First-principles data

At the SevenNet-l3i5 (machine-learned potential) level, Pb2Sn2ZnTe5 [P3m1, #156] shows an E_f of -0.35 eV atom⁻¹. According to PET-MAD-S 1.6 (machine-learned potential), TaTiSi [I4/mmm] has an E_f of -0.61 eV atom⁻¹. At the r2SCAN+SOC level, CsHg2 [Imma, #74] (remark: doubtful: it includes the strain energy of another functional's geometry) shows an E_f of -0.31 eV atom⁻¹. At the hybrid DFT (HSE06) level, ZrTi2Si6 [C222] shows an E_f of -0.53 eV atom⁻¹.